Simulation summary

r²SCAN predicts that Al3 As1 Li2 S4 (I4̄m2, no. 119) has a volumetric mass density of 2.44 g/cm³, an E_compound − E_competing phases of 42 meV atom⁻¹ and an energy of cohesion of 4.12 eV/atom.
r²SCAN+U predicts that CuMn2O3 (P-1) has a maximum local moment m_max of 4.06 Bohr magnetons, a saturation magnetization of 0.00 T and an E(lowest non-FM order) − E(FM) of -24 meV per magnetic atom.
HSE06 predicts that Al2 N6 W3 (Cm, no. 8) has a calculated minimum direct energy gap of 1.86 eV.
r²SCAN+U gives Fe1 O6 Si2 Sr1 (Pbca, no. 61) a net magnetization of 0.00 μ_B/atom.
r²SCAN gives In1 Sn2 V9 (Cmcm, no. 63) a volumetric mass density of 7.23 g/cm³, an E_compound − E_competing phases of 37 meV atom⁻¹, an energy of cohesion of 4.32 eV/atom and a DOS at the Fermi level of 0.80 per eV per atom.
HSE06 gives O8 Si1 Zr3 (I4̄2m, no. 121) a calculated minimum direct energy gap of 5.86 eV.
BEEF-vdW gives Cu2 Pt1 Si1 (Pmmn, no. 59) (compare: mixture) a formation energy calculated with the BEEF-vdW functional of -0.244 eV/atom, a Bayesian error estimate for the energy of formation (BEEF-vdW) of 0.110 eV/atom, an uncertainty in the energy above the competing-phase mixture of 59 meV atom⁻¹ and a fraction of ensemble samples in which its formation from the competing phases is energetically favourable of 20 %.
r²SCAN+rVV10 gives Bi2 Ca1 Ge1 (I4̄2d, no. 122) a net magnetization of 0.00 μ_B/atom.
r²SCAN+rVV10 predicts that InAlBi2 (P-4m2) has a net magnetization of 0.00 μ_B/atom.
r²SCAN predicts that Al1 Lu2 N5 W1 (P4/nmm, no. 129) (ISPIN = 1) has a volumetric mass density of 8.93 g/cm³ and an energy of cohesion of 6.22 eV/atom.
r²SCAN predicts that Fe2 Si1 Ti1 (Cmcm, no. 63) has a modulus of elasticity in shear of 162 GPa and a Young's modulus of 398 GPa.
r²SCAN gives Al2 Ru1 Si1 (C2/m, no. 12) a ΔHf of -0.52 eV/atom.